| compound | case | theory | remark | vertical charge transition level above the InP VBM (charge +3 → +2) [eV] | E$_{relax}$ after vertical transition (+3 → +2) [eV] | vertical charge transition level above the InP VBM (charge +2 → +3) [eV] | E$_{relax}$ after vertical transition (+2 → +3) [eV] | total mass-weighted displacement, +3/+2 [amu^½ Å] |
|---|---|---|---|---|---|---|---|---|
| V_P near the interface of Al$_{2}$O$_{3}$ with the In-terminated (001) face of InP | 7.9 Å into the InP from interface 2, the lower cation-terminated (001) face of InP against Al2O3, at a site bonded to 4 In | HSE06 | one site in one model; a metastable level; this method missed its lab check; includes rebonding | 0.97 | 0.48 | -0.12 | 0.61 | 7.5 |